At the r²SCAN on HSE06 geometries level, the P$_{\mathrm{Si}}$-H$_{\mathrm{i}}$ associate in zinc blende Si$_{0.5}$Ge$_{0.5}$ (#216) (an ordered alloy, charge +1, spin 1/2, about C3v symmetry, nucleus: H with 1 P at 1.50 Å and 1 Ge at 1.85 Å, part of the defect, 1.85 Å from the atom with the most spin) (remark: this charge is never the stable one; rough, as it's sensitive to the k-mesh) shows a ¹H isotropic hyperfine coupling constant of -49.9 MHz and a ¹H anisotropic hyperfine constant b (A∥ = a + 2b) of 19.0 MHz.
At the PBEsol on HSE06 geometries level, N on O's site next to interstitial H in HfSiO4 (I41/amd) (charge +1, spin 1/2, about C1 symmetry, nucleus: H with 1 N at 1.03 Å and 1 Hf at 2.55 Å, part of the defect, 1.03 Å from the atom with the most spin) (remark: this charge is never the stable one) shows a ¹H isotropic hyperfine coupling constant of -33.9 MHz, a ¹H anisotropic hyperfine constant b (A∥ = a + 2b) of 21.6 MHz and a Voronoi spin population of the atom of 0.028 electrons.
According to hybrid DFT (HSE06), the Al$_{\mathrm{Si}}$-H$_{\mathrm{i}}$ associate in 4H-CSi (#186) (4H polytype, charge -1, spin 1/2, on the quasi-cubic site of Si, about Cs symmetry, nucleus: H with 3 Si at 1.94 to 2.02 Å and 3 C at 2.06 to 2.12 Å, part of the defect and with the most spin) (remark: this charge is never the stable one) has a ¹H isotropic hyperfine coupling constant of 1034 MHz, a ¹H anisotropic hyperfine constant b (A∥ = a + 2b) of 0.87 MHz, a Voronoi spin population of the atom of 0.481 electrons, a local s-channel spin population (PAW-sphere projection) of 0.270 electrons and a local p-channel spin population (PAW-sphere projection) of 0.002 electrons.
According to PBEsol on HSE06 geometries, the C$_{\mathrm{N}}$-H$_{\mathrm{i}}$ associate in β-N$_{4}$Si$_{3}$ (#176) (charge -1, spin 1/2, on the N site with 3 Si at a mean 1.74 Å, about Cs symmetry, nucleus: H with 1 C at 1.11 Å, part of the defect, 4.66 Å from the atom with the most spin) (remark: this charge is never the stable one) has a ¹H isotropic hyperfine coupling constant of 16.1 MHz, a ¹H anisotropic hyperfine constant b (A∥ = a + 2b) of 0.81 MHz and a Voronoi spin population of the atom of 0.012 electrons.